Computed values

Au2CuSn3 (P-3m1), ε_[1-100] = -1%, uniaxial by PET-OMat-S (machine-learned potential) -> atomic volume 22.3 Å^3/atom
C2MgSc2 (P-6m2) by DFT (r2SCAN) -> atomic volume 15.7 Å^3/atom